According to DD-PBE0 on HSE06 geometries, the Mn<sub>Ga</sub> defect in monoclinic InGaZnO<sub>4</sub> [#10] (Ga/Zn order: rows, defect charge: +1, electron spin S: 3/2, approx. point group: Cs) has a N↑ − N↓ summed over all Ga atoms of 0.02 electrons, a N↑ − N↓ summed over all In atoms of 0.01 electrons, a N↑ − N↓ summed over all Mn atoms of 2.92 electrons, a N↑ − N↓ summed over all O atoms of 0.04 electrons and a N↑ − N↓ summed over all Zn atoms of 0.00 electrons.
According to transition-state theory on RPBE//r2SCAN+rVV10, the etch step (*O)3SiF + HF(g) + HF(g) → (*O)2SiF2 + *OH + HF(g) (HF breaking the Si-O back bond, with a second HF as the proton's relay) on a-SiO<sub>2</sub> (1.4 free OH nm⁻²) (1.45 nm² slab cell, reaction at the Si with starting bonds of 1.58 Å to F and 1.62, 1.64 and 1.66 Å to O, of which the 1.66 Å one is cleaved) (remark: r2SCAN+rVV10 missed its lab check on barriers; a lower adsorbed state, with the proton already passed, may exist; one patch of a glass that a learned potential made; one site of one small amorphous model; the surface is metastable, as it has a lower form) has a log10 of the rate constant in s⁻¹ for passage from the adsorbed state through the TS at 25 °C of -5.4, a log10 of the rate constant in s⁻¹ for passage from the adsorbed state through the TS at 250 °C of 2.4 and a log10 of the rate constant in s⁻¹ for passage from the adsorbed state through the TS at 600 °C of 6.5.